Relaxed structures from a DFT study of interstitial B at the Si core of the basal 30° Shockley partial in SiC (P63mc)

They can include metastable forms and reference structures, such as a clean host or a free molecule. Learned potentials proposed many of the starting structures, and made any amorphous part.

The defect in the perfect supercell (BC448Si448, charge -3), relaxed in r2SCAN:
897
Lattice="18.6574 -20.1532 -1.5388 18.6574 20.1532 1.5388 0 0 12.3107" pbc="T T T"
Si 17.744 -17.662 0.002
C 17.768 -15.747 -0.001
Si 15.992 -15.124 0
Si 21.327 -15.112 -0.003
C 15.994 -13.228 0.002
C 21.327 -13.224 0
Si 14.218 -12.598 0.002
Si 19.547 -12.597 0.001
Si 24.879 -12.596 0.001
C 14.219 -10.701 0.004
C 19.55 -10.702 0.004
C 24.88 -10.702 0.005
Si 10.666 -10.077 0.003
Si 15.996 -10.079 0.004
Si 21.326 -10.078 0.004
Si 26.656 -10.078 0.004
C 10.665 -8.189 0
C 15.995 -8.19 0.001
C 21.325 -8.19 0.002
C 26.654 -8.19 0.003
Si 7.112 -7.559 -0.002
Si 12.442 -7.559 0
Si 17.771 -7.56 0.001
Si 23.101 -7.559 0.002
Si 28.431 -7.559 0.003
C 7.113 -5.664 -0.006
C 12.44 -5.664 -0.004
C 17.769 -5.665 -0.003
C 23.097 -5.665 -0.001
C 28.427 -5.664 0.002
Si 5.336 -5.04 -0.007
Si 10.665 -5.041 -0.004
Si 15.993 -5.041 -0.003
Si 21.321 -5.041 -0.001
Si 26.652 -5.039 0.001
Si 31.993 -5.039 0.01
C 5.342 -3.152 -0.004
C 10.667 -3.152 -0.001
C 15.994 -3.153 0
C 21.321 -3.153 0.001
C 26.648 -3.151 0.003
C 32 -3.141 0.029
Si 3.565 -2.519 -0.009
Si 8.892 -2.52 -0.002
Si 14.219 -2.522 0
Si 19.546 -2.521 0.001
Si 24.873 -2.52 0.002
Si 30.203 -2.513 0.001
C 3.566 -0.624 -0.002
C 8.894 -0.626 0.002
C 14.221 -0.628 0.004
C 19.548 -0.628 0.005
C 24.872 -0.626 0.004
C 30.172 -0.619 -0.012
Si 5.34 -0.001 -0.001
Si 10.669 -0.003 0.002
Si 15.996 -0.004 0.004
Si 21.323 -0.003 0.004
Si 26.648 0 0.004
C 18.684 -18.227 1.542
Si 20.447 -17.617 1.537
C 15.103 -15.743 1.538
C 20.444 -15.726 1.537
Si 18.657 -15.12 1.534
C 13.328 -13.225 1.541
C 18.66 -13.227 1.539
C 23.991 -13.226 1.54
Si 16.882 -12.598 1.54
Si 22.214 -12.595 1.54
C 11.554 -10.7 1.542
C 16.885 -10.702 1.543
C 22.215 -10.701 1.543
Si 13.331 -10.078 1.542
Si 18.661 -10.079 1.542
Si 23.991 -10.078 1.543
C 8 -8.189 1.538
C 13.33 -8.189 1.539
C 18.66 -8.19 1.54
C 23.99 -8.189 1.541
C 29.318 -8.193 1.542
Si 9.776 -7.559 1.538
Si 15.107 -7.56 1.539
Si 20.436 -7.56 1.54
Si 25.766 -7.559 1.541
C 9.776 -5.664 1.534
C 15.105 -5.665 1.535
C 20.433 -5.665 1.537
C 25.762 -5.664 1.539
C 31.093 -5.671 1.54
Si 8 -5.04 1.534
Si 13.329 -5.041 1.535
Si 18.657 -5.041 1.536
Si 23.986 -5.04 1.539
Si 29.318 -5.038 1.542
C 8.004 -3.151 1.536
C 13.331 -3.152 1.538
C 18.658 -3.153 1.539
C 23.985 -3.152 1.541
C 29.309 -3.147 1.545
Si 6.227 -2.52 1.535
Si 11.555 -2.521 1.538
Si 16.882 -2.522 1.539
Si 22.21 -2.521 1.54
Si 27.534 -2.518 1.542
C 0.895 -0.61 1.542
C 6.23 -0.625 1.538
C 11.557 -0.627 1.542
C 16.884 -0.628 1.543
C 22.21 -0.627 1.544
C 27.53 -0.624 1.545
C 32.684 -0.496 1.535
Si 2.672 0.002 1.537
Si 8.004 -0.001 1.54
Si 13.332 -0.003 1.542
Si 18.66 -0.003 1.543
Si 23.986 -0.001 1.543
Si 29.309 0 1.546
C 34.648 1.823 1.544
C 2.676 1.893 1.538
C 8.002 1.887 1.539
C 13.331 1.885 1.539
C 18.659 1.884 1.539
C 23.987 1.887 1.54
C 29.315 1.891 1.542
Si 4.448 2.52 1.537
Si 9.777 2.516 1.538
Si 15.106 2.515 1.538
Si 20.435 2.516 1.539
Si 25.764 2.519 1.54
Si 31.094 2.529 1.541
C 4.447 4.415 1.536
C 9.774 4.411 1.535
C 15.104 4.408 1.534
C 20.434 4.41 1.534
C 25.763 4.414 1.537
C 31.091 4.423 1.539
Si 7.998 5.036 1.536
Si 13.327 5.032 1.535
Si 18.658 5.032 1.534
Si 23.987 5.036 1.536
Si 29.318 5.041 1.538
C 7.998 6.925 1.539
C 13.328 6.92 1.539
C 18.66 6.92 1.537
C 23.989 6.925 1.538
C 29.319 6.929 1.539
Si 16.883 7.549 1.538
Si 11.55 7.551 1.54
Si 22.214 7.555 1.538
Si 27.544 7.559 1.539
C 11.549 9.443 1.544
C 16.886 9.44 1.54
C 22.216 9.449 1.54
C 27.546 9.453 1.542
Si 13.326 10.062 1.542
Si 18.665 10.062 1.535
Si 23.992 10.075 1.54
C 13.319 11.942 1.54
C 18.67 11.942 1.527
C 23.993 11.963 1.537
Si 15.096 12.554 1.52
Si 20.445 12.588 1.532
C 15.086 14.425 1.498
C 20.453 14.478 1.524
Si 18.679 15.105 1.525
C 18.784 16.989 1.469
Si 32.668 -2.375 1.642
Si 34.623 -0.307 1.582
C 34.41 -2.196 1.925
B 16.193 16.771 2.759
Si 17.771 -17.625 3.078
C 17.771 -15.731 3.079
Si 15.989 -15.118 3.075
Si 21.326 -15.112 3.077
C 15.993 -13.225 3.079
C 21.326 -13.224 3.08
Si 14.217 -12.595 3.079
Si 19.547 -12.597 3.079
Si 24.879 -12.596 3.079
C 14.219 -10.7 3.082
C 19.55 -10.702 3.082
C 24.88 -10.702 3.083
Si 10.665 -10.076 3.08
Si 15.996 -10.078 3.081
Si 21.326 -10.078 3.082
Si 26.656 -10.078 3.082
C 10.665 -8.188 3.077
C 15.995 -8.189 3.079
C 21.325 -8.19 3.08
C 26.654 -8.19 3.081
Si 7.111 -7.558 3.076
Si 12.442 -7.559 3.077
Si 17.771 -7.56 3.078
Si 23.101 -7.559 3.079
Si 28.431 -7.559 3.081
C 7.111 -5.664 3.072
C 12.44 -5.664 3.073
C 17.769 -5.665 3.075
C 23.098 -5.664 3.077
C 28.427 -5.664 3.08
Si 5.334 -5.039 3.071
Si 10.664 -5.04 3.073
Si 15.993 -5.041 3.074
Si 21.321 -5.041 3.076
Si 26.651 -5.039 3.079
Si 31.974 -5.047 3.083
C 5.339 -3.151 3.073
C 10.667 -3.152 3.076
C 15.995 -3.153 3.077
C 21.321 -3.152 3.079
C 26.646 -3.15 3.083
C 31.903 -3.169 3.132
Si 3.562 -2.518 3.069
Si 8.892 -2.52 3.075
Si 14.219 -2.521 3.078
Si 19.546 -2.521 3.079
Si 24.872 -2.52 3.081
Si 30.157 -2.519 3.114
C 3.567 -0.623 3.076
C 8.894 -0.626 3.079
C 14.221 -0.627 3.081
C 19.547 -0.628 3.082
C 24.871 -0.625 3.083
C 30.167 -0.621 3.106
Si 5.34 0 3.077
Si 10.669 -0.002 3.08
Si 15.997 -0.004 3.081
Si 21.323 -0.003 3.082
Si 26.648 0 3.085
Si 0.048 0.054 3.107
Si 31.934 0.052 3.099
C 5.339 1.889 3.077
C 10.666 1.886 3.078
C 15.995 1.884 3.078
C 21.323 1.885 3.078
C 26.65 1.889 3.081
C 31.967 1.925 3.098
Si 7.113 2.518 3.077
Si 12.442 2.515 3.077
Si 17.771 2.514 3.077
Si 23.1 2.517 3.078
Si 28.429 2.52 3.082
Si 33.771 2.498 3.061
C 7.111 4.413 3.075
C 12.439 4.409 3.074
C 17.769 4.409 3.073
C 23.098 4.412 3.074
C 28.427 4.417 3.078
Si 5.334 5.038 3.075
Si 10.662 5.034 3.075
Si 15.992 5.032 3.074
Si 21.322 5.034 3.074
Si 26.652 5.038 3.076
Si 31.987 5.036 3.079
C 10.662 6.921 3.078
C 15.994 6.918 3.077
C 21.325 6.922 3.076
C 26.654 6.927 3.078
Si 14.217 7.549 3.078
Si 8.886 7.555 3.079
Si 19.549 7.551 3.077
Si 24.878 7.557 3.077
Si 30.21 7.558 3.079
C 8.887 9.449 3.083
C 14.218 9.441 3.082
C 19.552 9.443 3.079
C 24.881 9.451 3.08
Si 10.663 10.072 3.082
Si 15.996 10.064 3.08
Si 21.327 10.073 3.079
Si 26.657 10.077 3.079
C 15.996 11.95 3.077
C 21.328 11.96 3.076
Si 12.44 12.587 3.079
Si 17.795 12.553 3.073
Si 23.103 12.595 3.075
C 17.816 14.422 3.065
C 23.104 14.489 3.071
Si 16.003 14.926 3.061
Si 21.325 15.115 3.069
C 21.329 17.004 3.072
Si 19.547 17.648 3.059
C 35.64 -0.499 3.226
C 18.661 -18.262 4.617
Si 20.438 -17.634 4.615
C 15.098 -15.724 4.622
C 20.437 -15.737 4.614
Si 18.657 -15.114 4.616
C 13.327 -13.219 4.619
C 18.66 -13.224 4.619
C 23.991 -13.227 4.618
Si 16.882 -12.596 4.618
Si 22.214 -12.595 4.619
C 11.553 -10.698 4.62
C 16.885 -10.701 4.621
C 22.215 -10.701 4.622
Si 13.331 -10.076 4.62
Si 18.661 -10.078 4.62
Si 23.991 -10.078 4.621
C 8 -8.189 4.615
C 13.33 -8.188 4.617
C 18.66 -8.19 4.618
C 23.989 -8.19 4.619
C 29.317 -8.193 4.621
Si 9.777 -7.558 4.615
Si 15.107 -7.559 4.617
Si 20.436 -7.559 4.618
Si 25.765 -7.559 4.619
C 9.776 -5.664 4.611
C 15.105 -5.665 4.613
C 20.433 -5.665 4.614
C 25.761 -5.664 4.617
C 31.086 -5.672 4.624
Si 8 -5.04 4.611
Si 13.329 -5.041 4.613
Si 18.657 -5.041 4.614
Si 23.985 -5.04 4.617
Si 29.311 -5.041 4.625
C 8.004 -3.151 4.613
C 13.331 -3.152 4.615
C 18.658 -3.153 4.617
C 23.984 -3.152 4.62
C 29.284 -3.154 4.644
Si 6.228 -2.519 4.611
Si 11.556 -2.521 4.615
Si 16.882 -2.522 4.617
Si 22.209 -2.521 4.619
Si 27.522 -2.518 4.632
Si 32.87 -2.506 4.616
C 0.926 -0.619 4.63
C 6.231 -0.625 4.616
C 11.557 -0.627 4.619
C 16.884 -0.628 4.621
C 22.209 -0.627 4.621
C 27.523 -0.623 4.631
C 32.875 -0.607 4.613
Si 2.688 0.003 4.622
Si 8.005 -0.001 4.617
Si 13.333 -0.003 4.619
Si 18.659 -0.003 4.62
Si 23.985 -0.001 4.622
Si 29.298 0.005 4.633
C 2.677 1.894 4.617
C 8.003 1.887 4.617
C 13.331 1.885 4.617
C 18.659 1.885 4.617
C 23.986 1.887 4.618
C 29.311 1.895 4.625
C 34.643 1.925 4.638
Si 4.449 2.521 4.617
Si 9.778 2.517 4.616
Si 15.106 2.515 4.616
Si 20.435 2.516 4.616
Si 25.763 2.519 4.618
Si 31.09 2.538 4.628
C 4.447 4.416 4.614
C 9.775 4.411 4.613
C 15.104 4.408 4.612
C 20.434 4.41 4.612
C 25.762 4.414 4.614
C 31.089 4.429 4.623
Si 7.998 5.036 4.614
Si 13.327 5.032 4.613
Si 18.657 5.033 4.613
Si 23.987 5.037 4.614
Si 29.316 5.043 4.618
C 7.998 6.925 4.618
C 13.328 6.92 4.617
C 18.66 6.92 4.616
C 23.989 6.925 4.616
C 29.317 6.931 4.617
Si 16.883 7.549 4.617
Si 11.55 7.552 4.618
Si 22.213 7.555 4.616
Si 27.543 7.559 4.617
C 11.55 9.443 4.621
C 16.886 9.44 4.62
C 22.216 9.449 4.618
C 27.545 9.453 4.619
Si 13.326 10.064 4.62
Si 18.665 10.062 4.621
Si 23.992 10.076 4.618
C 13.32 11.947 4.62
C 18.667 11.941 4.622
C 23.992 11.964 4.614
Si 15.096 12.566 4.63
Si 20.436 12.594 4.614
C 15.087 14.447 4.635
C 20.433 14.492 4.609
Si 18.647 15.113 4.604
C 18.629 17.012 4.597
Si 34.661 0.051 4.661
Si 16.892 17.777 4.82
C 7.112 -5.664 6.149
Si 5.336 -5.039 6.147
C 5.341 -3.151 6.148
Si 3.565 -2.518 6.145
C 17.768 14.483 6.147
C 23.103 14.489 6.148
Si 21.325 15.114 6.146
C 21.33 17.002 6.145
Si 19.554 17.64 6.142
Si 17.769 -17.633 6.157
C 17.769 -15.736 6.154
Si 15.99 -15.111 6.158
Si 21.324 -15.116 6.154
C 15.994 -13.222 6.158
C 21.325 -13.227 6.157
Si 14.218 -12.592 6.157
Si 19.548 -12.596 6.158
Si 24.879 -12.596 6.157
C 14.22 -10.698 6.159
C 19.55 -10.701 6.16
C 24.88 -10.702 6.16
Si 10.665 -10.076 6.158
Si 15.997 -10.077 6.159
Si 21.326 -10.078 6.16
Si 26.656 -10.079 6.16
C 10.665 -8.188 6.155
C 15.995 -8.189 6.157
C 21.325 -8.19 6.157
C 26.653 -8.191 6.159
Si 7.112 -7.558 6.153
Si 12.442 -7.559 6.155
Si 17.771 -7.56 6.156
Si 23.1 -7.559 6.157
Si 28.43 -7.561 6.16
C 12.441 -5.664 6.151
C 17.769 -5.665 6.152
C 23.097 -5.665 6.155
C 28.423 -5.667 6.161
Si 10.666 -5.04 6.15
Si 15.993 -5.041 6.152
Si 21.321 -5.041 6.154
Si 26.648 -5.041 6.159
Si 31.981 -5.037 6.157
C 10.669 -3.152 6.153
C 15.994 -3.153 6.155
C 21.321 -3.152 6.157
C 26.639 -3.152 6.167
C 31.976 -3.147 6.164
Si 8.894 -2.52 6.152
Si 14.219 -2.522 6.155
Si 19.546 -2.521 6.157
Si 24.868 -2.52 6.162
Si 30.2 -2.518 6.167
C 3.576 -0.623 6.158
C 8.895 -0.626 6.156
C 14.221 -0.628 6.159
C 19.547 -0.628 6.16
C 24.868 -0.626 6.163
C 30.202 -0.622 6.164
C 35.541 -0.62 6.186
Si 0.007 0 6.158
Si 5.346 0 6.157
Si 10.67 -0.002 6.157
Si 15.996 -0.004 6.159
Si 21.322 -0.003 6.159
Si 26.644 0.001 6.165
Si 31.985 0.004 6.158
C 5.34 1.889 6.156
C 10.667 1.886 6.156
C 15.995 1.884 6.156
C 21.322 1.886 6.156
C 26.647 1.89 6.16
C 31.979 1.896 6.162
Si 7.114 2.518 6.155
Si 12.442 2.515 6.155
Si 17.771 2.515 6.155
Si 23.098 2.517 6.156
Si 28.425 2.523 6.16
Si 33.755 2.537 6.164
C 7.111 4.413 6.153
C 12.439 4.41 6.152
C 17.768 4.409 6.151
C 23.098 4.412 6.152
C 28.425 4.418 6.156
Si 5.333 5.038 6.154
Si 10.663 5.034 6.153
Si 15.992 5.032 6.152
Si 21.322 5.035 6.152
Si 26.651 5.039 6.154
Si 31.98 5.047 6.159
C 10.663 6.922 6.157
C 15.994 6.919 6.155
C 21.325 6.922 6.154
C 26.653 6.928 6.155
Si 8.886 7.555 6.157
Si 14.217 7.551 6.156
Si 19.549 7.55 6.156
Si 24.878 7.557 6.155
Si 30.208 7.561 6.157
C 8.887 9.449 6.16
C 14.219 9.443 6.16
C 19.553 9.442 6.16
C 24.881 9.451 6.157
Si 10.663 10.072 6.16
Si 15.998 10.064 6.16
Si 21.327 10.074 6.156
Si 26.657 10.076 6.157
C 15.997 11.946 6.161
C 21.327 11.963 6.153
Si 12.436 12.589 6.16
Si 17.771 12.587 6.151
Si 23.103 12.595 6.152
Si 15.991 15.106 6.155
C 15.984 16.984 6.223
C 18.662 -18.263 7.694
Si 20.437 -17.635 7.694
C 15.1 -15.734 7.696
C 20.436 -15.739 7.692
Si 18.657 -15.117 7.695
C 13.328 -13.221 7.694
C 18.66 -13.227 7.696
C 23.991 -13.227 7.695
Si 16.883 -12.596 7.698
Si 22.213 -12.597 7.696
C 11.554 -10.699 7.697
C 16.885 -10.701 7.699
C 22.215 -10.702 7.699
Si 13.331 -10.077 7.698
Si 18.661 -10.078 7.699
Si 23.991 -10.078 7.699
C 8.001 -8.189 7.692
C 13.33 -8.188 7.695
C 18.66 -8.19 7.696
C 23.989 -8.19 7.697
C 29.32 -8.192 7.698
Si 9.777 -7.559 7.693
Si 15.107 -7.559 7.694
Si 20.436 -7.56 7.695
Si 25.765 -7.56 7.697
C 9.778 -5.664 7.688
C 15.105 -5.665 7.691
C 20.433 -5.665 7.692
C 25.76 -5.666 7.697
C 31.092 -5.664 7.698
Si 8.002 -5.04 7.687
Si 13.329 -5.041 7.69
Si 18.657 -5.041 7.692
Si 23.984 -5.041 7.695
Si 29.316 -5.039 7.698
C 8.009 -3.152 7.688
C 13.331 -3.153 7.694
C 18.658 -3.153 7.695
C 23.981 -3.152 7.699
C 29.312 -3.151 7.704
Si 6.235 -2.52 7.685
Si 11.555 -2.521 7.693
Si 16.882 -2.522 7.695
Si 22.207 -2.521 7.697
Si 27.537 -2.519 7.701
Si 32.87 -2.518 7.701
C 0.904 -0.623 7.693
C 6.236 -0.625 7.693
C 11.557 -0.627 7.697
C 16.884 -0.628 7.698
C 22.207 -0.627 7.699
C 27.537 -0.624 7.7
C 32.872 -0.621 7.701
Si 2.678 0 7.692
Si 8.008 -0.001 7.695
Si 13.332 -0.003 7.697
Si 18.659 -0.003 7.698
Si 23.982 -0.001 7.699
Si 29.316 0.002 7.701
Si 34.652 0.007 7.706
C 2.673 1.89 7.694
C 8.004 1.887 7.694
C 13.331 1.885 7.695
C 18.659 1.884 7.695
C 23.984 1.888 7.696
C 29.314 1.892 7.698
C 34.646 1.898 7.7
Si 4.448 2.519 7.693
Si 9.778 2.517 7.694
Si 15.106 2.515 7.694
Si 20.434 2.516 7.694
Si 25.76 2.52 7.696
Si 31.093 2.523 7.698
C 4.445 4.414 7.691
C 9.775 4.411 7.691
C 15.104 4.408 7.69
C 20.433 4.41 7.69
C 25.761 4.415 7.692
C 31.091 4.42 7.695
Si 7.999 5.036 7.692
Si 13.328 5.033 7.691
Si 18.657 5.032 7.69
Si 23.986 5.037 7.691
Si 29.316 5.041 7.694
C 7.998 6.925 7.695
C 13.328 6.921 7.695
C 18.66 6.919 7.694
C 23.989 6.926 7.693
C 29.319 6.93 7.695
Si 11.552 7.554 7.696
Si 16.884 7.55 7.695
Si 22.213 7.556 7.693
Si 27.543 7.559 7.695
C 11.553 9.447 7.699
C 16.887 9.442 7.698
C 22.217 9.45 7.695
C 27.546 9.453 7.697
Si 13.33 10.071 7.698
Si 18.662 10.071 7.696
Si 23.993 10.076 7.695
C 13.327 11.957 7.697
C 18.662 11.96 7.692
C 23.993 11.964 7.692
Si 15.104 12.588 7.695
Si 20.438 12.595 7.69
C 15.099 14.479 7.692
C 20.437 14.49 7.686
Si 18.658 15.116 7.684
C 18.664 17.007 7.683
Si 16.878 17.634 7.72
Si 17.769 -17.637 9.237
C 17.77 -15.739 9.232
Si 15.99 -15.121 9.239
Si 21.324 -15.116 9.232
C 15.994 -13.227 9.236
C 21.326 -13.227 9.234
Si 14.218 -12.596 9.236
Si 19.547 -12.598 9.236
Si 24.879 -12.596 9.234
C 14.22 -10.7 9.237
C 19.55 -10.702 9.238
C 24.88 -10.702 9.238
Si 10.666 -10.077 9.236
Si 15.996 -10.078 9.238
Si 21.326 -10.078 9.237
Si 26.657 -10.078 9.237
C 10.665 -8.189 9.233
C 15.995 -8.189 9.234
C 21.324 -8.19 9.235
C 26.654 -8.19 9.236
Si 7.113 -7.559 9.23
Si 12.442 -7.559 9.233
Si 17.771 -7.56 9.234
Si 23.1 -7.56 9.235
Si 28.431 -7.559 9.236
C 7.116 -5.665 9.225
C 12.441 -5.665 9.229
C 17.769 -5.665 9.23
C 23.096 -5.665 9.233
C 28.427 -5.665 9.236
Si 5.341 -5.04 9.223
Si 10.665 -5.041 9.229
Si 15.993 -5.041 9.23
Si 21.321 -5.041 9.232
Si 26.651 -5.04 9.235
Si 31.985 -5.038 9.237
C 5.356 -3.152 9.22
C 10.668 -3.152 9.231
C 15.994 -3.153 9.233
C 21.32 -3.153 9.235
C 26.648 -3.152 9.238
C 31.982 -3.148 9.246
Si 3.586 -2.518 9.213
Si 8.893 -2.52 9.23
Si 14.219 -2.521 9.233
Si 19.545 -2.521 9.235
Si 24.873 -2.52 9.236
Si 30.207 -2.518 9.24
C 3.575 -0.623 9.226
C 8.895 -0.626 9.235
C 14.221 -0.628 9.237
C 19.547 -0.628 9.238
C 24.87 -0.626 9.236
C 30.203 -0.622 9.238
C 35.544 -0.62 9.227
Si 0.009 -0.001 9.232
Si 5.345 0 9.23
Si 10.669 -0.003 9.235
Si 15.996 -0.004 9.237
Si 21.322 -0.003 9.238
Si 26.646 0 9.235
Si 31.986 0.003 9.241
C 5.34 1.889 9.232
C 10.667 1.886 9.233
C 15.995 1.884 9.233
C 21.322 1.885 9.234
C 26.648 1.889 9.234
C 31.98 1.895 9.235
Si 7.114 2.518 9.232
Si 12.442 2.515 9.233
Si 17.771 2.514 9.233
Si 23.098 2.518 9.234
Si 28.425 2.522 9.234
Si 33.761 2.523 9.241
C 7.111 4.413 9.23
C 12.439 4.409 9.229
C 17.768 4.408 9.228
C 23.097 4.412 9.23
C 28.425 4.418 9.231
Si 5.333 5.037 9.231
Si 10.663 5.035 9.23
Si 15.992 5.032 9.229
Si 21.322 5.035 9.229
Si 26.65 5.039 9.231
Si 31.983 5.044 9.232
C 10.663 6.923 9.234
C 15.993 6.919 9.232
C 21.325 6.923 9.231
C 26.654 6.928 9.233
Si 8.887 7.556 9.235
Si 14.217 7.552 9.234
Si 19.548 7.553 9.232
Si 24.878 7.557 9.232
Si 30.209 7.56 9.234
C 8.888 9.45 9.238
C 14.22 9.446 9.237
C 19.552 9.447 9.234
C 24.882 9.451 9.234
Si 10.665 10.074 9.238
Si 15.998 10.07 9.234
Si 21.328 10.074 9.233
Si 26.658 10.076 9.235
C 15.996 11.956 9.231
C 21.328 11.963 9.229
Si 12.44 12.594 9.236
Si 17.772 12.593 9.229
Si 23.104 12.595 9.229
C 17.77 14.488 9.224
C 23.106 14.489 9.225
Si 15.989 15.11 9.225
Si 21.328 15.115 9.223
C 15.989 16.996 9.221
C 21.339 17.004 9.22
Si 19.561 17.636 9.217
C 18.675 17.006 10.749
Si 16.886 17.639 10.723
C 18.666 -18.261 10.771
Si 20.437 -17.633 10.773
C 15.103 -15.746 10.774
C 20.438 -15.737 10.771
Si 18.655 -15.122 10.775
C 13.328 -13.226 10.773
C 18.66 -13.229 10.774
C 23.991 -13.227 10.772
Si 16.882 -12.599 10.775
Si 22.214 -12.595 10.773
C 11.554 -10.701 10.775
C 16.885 -10.702 10.776
C 22.215 -10.701 10.776
Si 13.331 -10.078 10.775
Si 18.661 -10.079 10.776
Si 23.991 -10.078 10.776
C 8 -8.189 10.771
C 13.33 -8.189 10.773
C 18.66 -8.19 10.774
C 23.989 -8.19 10.774
C 29.319 -8.191 10.775
Si 9.777 -7.559 10.771
Si 15.106 -7.56 10.772
Si 20.435 -7.56 10.773
Si 25.766 -7.559 10.774
C 9.777 -5.664 10.767
C 15.104 -5.665 10.768
C 20.433 -5.665 10.77
C 25.762 -5.665 10.773
C 31.095 -5.662 10.778
Si 8.001 -5.04 10.766
Si 13.329 -5.041 10.768
Si 18.657 -5.041 10.77
Si 23.986 -5.041 10.772
Si 29.319 -5.04 10.775
C 8.005 -3.152 10.769
C 13.331 -3.153 10.771
C 18.658 -3.153 10.773
C 23.984 -3.152 10.774
C 29.315 -3.152 10.777
Si 6.23 -2.52 10.767
Si 11.555 -2.521 10.771
Si 16.882 -2.522 10.773
Si 22.209 -2.521 10.774
Si 27.538 -2.519 10.776
Si 32.886 -2.504 10.782
C 0.919 -0.622 10.76
C 6.231 -0.625 10.771
C 11.557 -0.627 10.775
C 16.884 -0.628 10.776
C 22.21 -0.627 10.776
C 27.527 -0.624 10.771
C 32.871 -0.609 10.784
Si 2.683 0.003 10.765
Si 8.005 -0.001 10.773
Si 13.332 -0.003 10.775
Si 18.659 -0.003 10.776
Si 23.985 -0.001 10.776
Si 29.301 0.003 10.768
Si 34.663 0.007 10.776
C 2.675 1.892 10.771
C 8.003 1.887 10.772
C 13.331 1.884 10.772
C 18.659 1.884 10.773
C 23.986 1.887 10.773
C 29.312 1.894 10.77
C 34.65 1.893 10.773
Si 4.448 2.52 10.771
Si 9.778 2.517 10.771
Si 15.106 2.515 10.771
Si 20.435 2.516 10.772
Si 25.763 2.519 10.773
Si 31.09 2.539 10.766
C 4.446 4.415 10.769
C 9.775 4.411 10.768
C 15.103 4.408 10.767
C 20.434 4.41 10.768
C 25.762 4.414 10.77
C 31.089 4.429 10.766
Si 7.999 5.036 10.769
Si 13.327 5.033 10.768
Si 18.657 5.032 10.768
Si 23.987 5.037 10.769
Si 29.315 5.043 10.77
C 7.998 6.925 10.773
C 13.328 6.921 10.771
C 18.66 6.919 10.77
C 23.989 6.925 10.771
C 29.318 6.931 10.772
Si 16.884 7.55 10.77
Si 11.552 7.554 10.773
Si 22.214 7.555 10.77
Si 27.543 7.559 10.772
C 11.553 9.447 10.777
C 16.888 9.441 10.771
C 22.218 9.448 10.772
C 27.546 9.453 10.775
Si 13.33 10.072 10.776
Si 18.663 10.071 10.771
Si 23.993 10.075 10.772
C 13.327 11.959 10.774
C 18.663 11.96 10.768
C 23.994 11.962 10.768
Si 15.106 12.587 10.767
Si 20.439 12.594 10.768
C 15.102 14.477 10.76
C 20.441 14.489 10.762
Si 18.663 15.117 10.761
C 35.589 -0.644 12.246
C 15.991 16.991 12.201
Si 0.01 0.006 12.299
Si 31.932 0.056 12.294
C 5.339 1.888 12.31
C 10.666 1.886 12.311
C 15.995 1.884 12.311
C 21.323 1.885 12.311
C 26.65 1.889 12.312
C 31.967 1.928 12.295
Si 7.113 2.517 12.31
Si 12.442 2.515 12.31
Si 17.771 2.514 12.31
Si 23.099 2.517 12.311
Si 28.429 2.52 12.312
Si 33.773 2.492 12.337
C 7.111 4.413 12.307
C 12.439 4.409 12.306
C 17.768 4.408 12.306
C 23.098 4.412 12.307
C 28.427 4.417 12.309
Si 5.333 5.037 12.308
Si 10.662 5.034 12.307
Si 15.992 5.032 12.306
Si 21.323 5.034 12.307
Si 26.652 5.038 12.309
Si 31.987 5.035 12.31
C 10.663 6.922 12.311
C 15.994 6.919 12.309
C 21.326 6.922 12.309
C 26.654 6.927 12.31
Si 8.887 7.556 12.312
Si 14.217 7.55 12.31
Si 19.549 7.55 12.308
Si 24.878 7.557 12.31
Si 30.21 7.557 12.312
C 8.888 9.45 12.315
C 14.219 9.442 12.313
C 19.554 9.441 12.308
C 24.881 9.451 12.312
Si 10.664 10.074 12.315
Si 15.999 10.062 12.309
Si 21.329 10.072 12.309
Si 26.658 10.076 12.313
C 16 11.942 12.3
C 21.331 11.959 12.305
Si 12.44 12.593 12.314
Si 17.773 12.588 12.307
Si 23.107 12.592 12.306
C 17.774 14.485 12.301
C 23.113 14.486 12.3
Si 15.992 15.106 12.294
Si 21.339 15.112 12.297
C 21.376 17 12.279
Si 19.615 17.638 12.267
Si 17.037 17.629 13.613
